Computed values

According to r2SCAN+D3(BJ), the AsBa4P (101) surface in P4/mmm, #123 (4.4 Å film) has a density of states within about 0.2 eV of the Fermi level of 1.857 states/eV per atom.
At the hybrid DFT (HSE06) level, the Pd2Te (001) surface in I4/mmm, #139 (16.5 Å film) shows a density of states within about 0.2 eV of the Fermi level of 0.436 states/eV per atom.
According to r2SCAN+SOC, the Cu3HfZr (010) surface in Cmcm, #63 (12.6 Å film) has a density of states within about 0.2 eV of the Fermi level of 0.521 states/eV per atom.
According to MGGAC, the (100) surface of SrRuSi3 in I4mm (4.2 Å film) has a density of states within about 0.2 eV of the Fermi level of 0.592 states/eV per atom.
According to DFT-PBEsol, CoNi2Zn in R-3m has a density of states within about 0.2 eV of the Fermi level of 1.055 states/eV per atom, a mean Fermi velocity of 2.971 10⁵ m/s, a spin polarisation near the Fermi level of -55.94 %, a shear modulus (Hill average) of 84.09 GPa, a Young's modulus (Hill average) of 221.0 GPa and an elastic constant C11 of 339.5 GPa.
At the DFT (LDA) level, a (11-20)-oriented film of GeMoRu (about 8 Å thick (on the ordered crystal's own axes), with W for the outermost Ru) shows a density of states within about 0.2 eV of the Fermi level of 0.705 states/eV per atom.
According to DFT-PBEsol, the Mo8Ta (100) surface in I4/mmm, #139 (9.4 Å film) (remark: doubtful) has a density of states within about 0.2 eV of the Fermi level of 1.008 states/eV per atom.
At the DFT (r2SCAN) level, the CY (010) surface in C2/m, #12 (5.2 Å film) shows a density of states within about 0.2 eV of the Fermi level of 0.708 states/eV per atom.
At the DFT (r2SCAN) level, the AlW (110) surface in Fd-3m, #227 (8.8 Å film) shows a density of states within about 0.2 eV of the Fermi level of 0.560 states/eV per atom.
At the BLYP level, the Pb3Yb (111) surface in Pm-3m, #221 (11.1 Å film) (remark: doubtful) shows a density of states within about 0.2 eV of the Fermi level of 0.416 states/eV per atom.
At the DFT-PBEsol level, the Co5Mo (10-10) surface in P-62m, #189 (15.1 Å film) shows a density of states within about 0.2 eV of the Fermi level of 1.249 states/eV per atom, a spin polarisation near the Fermi level of -30.51 % and a largest spin moment on one atom of 1.507 μB.
At the DFT (r2SCAN) level, the (110) surface of V3Mo in Cmcm (4.9 Å film) shows a density of states within about 0.2 eV of the Fermi level of 1.015 states/eV per atom.
At the DFT (r2SCAN) level, Nb8Ru in I4/mmm, #139 shows a density of states within about 0.2 eV of the Fermi level of 0.910 states/eV per atom.
At the r2SCAN+SOC level, Ge2HfZr in Pmc2_1, #26 shows a density of states within about 0.2 eV of the Fermi level of 0.186 states/eV per atom.
According to DFT (r2SCAN), the C3SiTa3Ti (010) surface in Cm, #8 (7.6 Å film) has a density of states within about 0.2 eV of the Fermi level of 0.438 states/eV per atom.
According to DFT (r2SCAN), the Au4CuPd3 (010) surface in C2/m, #12 (6.0 Å film) (remark: doubtful) has a density of states within about 0.2 eV of the Fermi level of 0.648 states/eV per atom.
According to DFT (r2SCAN), BaFe2H6 in P6/mmm, #191 has a density of states within about 0.2 eV of the Fermi level of 0.180 states/eV per atom, a spin polarisation near the Fermi level of -50.35 % and a largest spin moment on one atom of 2.367 μB.
At the DFT (r2SCAN) level, the (010) surface of ScNb2O6 in P21/c (4.8 Å film) shows a density of states within about 0.2 eV of the Fermi level of 0.246 states/eV per atom.
According to DFT-PBEsol, the (100) surface of CoNiCu in P4/nmm (3.7 Å film) has a density of states within about 0.2 eV of the Fermi level of 0.990 states/eV per atom, a spin polarisation near the Fermi level of -66.85 % and a largest spin moment on one atom of 1.893 μB.
According to vdW-DF3-opt1, the CaF6In (001) surface in Fm-3m, #225 (17.2 Å film) has a density of states within about 0.2 eV of the Fermi level of 1.947 states/eV per atom.
According to PBEsol+SOC, a (010)-oriented film of La3RuSn (about 7 Å thick (on the ordered crystal's own axes), with Lu for the outermost La) has a density of states within about 0.2 eV of the Fermi level of 1.092 states/eV per atom.
At the DFT (r2SCAN) level, the (100) surface of InBi3Te4 in I4/mmm (9.6 Å film) shows a density of states within about 0.2 eV of the Fermi level of 0.435 states/eV per atom.
At the hybrid DFT (HSE06) level, the (101) surface of Hf2Ge in I4/mcm (10.2 Å film) shows a density of states within about 0.2 eV of the Fermi level of 0.348 states/eV per atom.
At the DFT (r2SCAN) level, the AlAsGa2N2 (100) surface in Imm2, #44 (6.8 Å film) shows a density of states within about 0.2 eV of the Fermi level of 0.052 states/eV per atom.